ωB97M-V/C-PCM//B3LYP-D4 gives NH$_{3}$-assisted hydrolysis of the Ge–Ge bond in the germanium cluster model Ge(GeH$_{3}$)$_{2}$(OH)-GeH$_{3}$ in aqueous solution (3 additional explicit water molecules, 1 M etchant, associative mechanism) (remark: this method missed its lab check; ωB97M-V's barriers for Ge and SiGe are far above those from measured etch rates) a Gibbs free energy barrier at 25 °C (largest rise from the reactants or any preceding minimum) of 119.2 kJ/mol and a per-bond log10 TST rate (rate in s⁻¹) for 1 M etchant at T = 25 °C of -8.1.
ωB97M-V/SMD//B3LYP-D4 gives Ge–Si scission in SiGe by F⁻(aq) with NH$_{4}$⁺(aq) (cluster model: GeH(OH)$_{2}$-SiH$_{3}$) (with 3 extra water molecules treated explicitly, 1 mol L⁻¹ preassembled etchant, via an associative pathway) (remark: this method missed its lab check; ωB97M-V's barriers for Ge and SiGe are far above those from measured etch rates) a Gibbs free energy barrier at 25 °C (largest rise from the reactants or any preceding minimum) of 137.4 kJ/mol and a base-10 logarithm of the per-bond Eyring rate in s⁻¹ at 25 °C and a pre-associated etchant concentration of 1 mol L⁻¹ of -11.3.
LC-ωPBE-D3(BJ)/SMD//B3LYP-D4 predicts that the acidic hydrolysis of GeH$_{3}$-H with H$_{3}$O⁺ in aqueous solution (Ge–H bond scission) (3 additional explicit water molecules, 1 M etchant, direct pathway without adduct formation) (remark: this method missed its lab check; ωB97M-V's barriers for Ge and SiGe are far above those from measured etch rates) has a Gibbs free energy barrier at 25 °C (largest rise from the reactants or any preceding minimum) of 150.4 kJ/mol and a per-bond log10 TST rate (rate in s⁻¹) for 1 M etchant at T = 25 °C of -13.5.
r2SCAN-D4/SMD//B3LYP-D4 gives SiO$_{2}$ etching in water (cluster Si(OSiH$_{3}$)$_{3}$-OSiH$_{3}$, Si-O bond broken by 2 HF) (with 3 extra water molecules treated explicitly, 1 mol L⁻¹ preassembled etchant, via an associative pathway) (remark: this method missed its lab check) a Gibbs free energy barrier at 25 °C (largest rise from the reactants or any preceding minimum) of 62.0 kJ/mol and a base-10 logarithm of the per-bond Eyring rate in s⁻¹ at 25 °C and a pre-associated etchant concentration of 1 mol L⁻¹ of 1.9.